First-principles data

orthorhombic ZnHgSeTe [Pmm2]
functional: PBE+D3
volume: 28.5 Å³ per atom

GaSe [Fm-3m]
functional: RPBE+D3
enthalpy of formation: -0.44 eV atom⁻¹
experiment: GaSe (phase not stated): formation enthalpy = -158.99 kJ/mol (298 K)

VI2 [P-3m1]
functional: rSCAN
total magnetic moment per atom: 1.00 μB/atom

rhombohedral TiCoNiSi3 [R3m], -1% isotropic strain within the (0001) plane
functional: revTPSS
density of states within about 0.2 eV of the Fermi energy: 0.452 states/eV per atom